DFT results

formula & system & theory & remark & result \\
\hline
β-Si3N4(0001) with 6.0 NH2 and 6.0 NH per nm² & band of the symmetric N-H stretch of NH2 bonded to Si (one mode per cell) at the reacting site before the step N-H* + N-Hf(NH2)3* → (N)2Hf(NH2)2* + NH3 (earlier: HfCl4 binds at N-H and loses Cl as HCl, then NH3 replaces the grafted group's Cl with NH2, releasing HCl (three times)), 1.5 nm² cell & rev-vdW-DF2 & not checked against measurements & infrared band strength per cell for out-of-plane polarisation 2.4 km/mol \\
Q³ α-cristobalite SiO$_2$(101) surface (4.9 SiOH nm⁻²) & band of the torsion of OH bonded to Si (one mode per cell) at the reacting site after the step O-H* + SiMe3(OMe) → O-SiMe2(OMe)* + CH4, 1.6 nm² cell & rev-vdW-DF2 & not checked against measurements; the product may have lower forms; less sure, as it couples to atoms that were held & infrared band strength per cell for out-of-plane polarisation 4.2 km/mol \\
clean (2 × 1) Si(001) surface & band of the wag of SiH2 bonded to C and Ge (mixed with the rock of CH3 bonded to Si; Si-C stretch of CH3 bonded to Si; one mode per cell) at the reacting site after the step SiH3CH3(g) → SiH2CH3* + H* (at the two atoms of one dimer (bare Si and bare Ge)), 2.4 nm² cell & PBEsol & not checked against measurements; the product may have lower forms; rough, from few k-points & total in-plane IR intensity per cell (both components added) 28 km/mol \\
bare (110)-oriented Mo & band of the umbrella of CH3 bonded to Al (one mode per cell) at the reacting site after the step AlHMe2 → AlMe2* + H*, 1.1 nm² cell & r²SCAN+rVV10 & not checked against measurements; the product may have lower forms & infrared band strength per cell for out-of-plane polarisation 3.9 km/mol \\
amorphous InGaZnO4 with 6.9 OH per nm² & band of the bend of OH bonded to Ga and In (one mode per cell) at the reacting site after the step O-H* + O-SiMe2(NMe2)* → (O)2SiMe2* + HNMe2 (earlier: SiMe2(NMe2)2 binds at O-H and loses NMe2 as HNMe2), 1.2 nm² cell & rev-vdW-DF2 & not checked against measurements; one small patch, and a learned potential made the glass; the product may have lower forms & infrared band strength per cell for out-of-plane polarisation 0.8 km/mol \\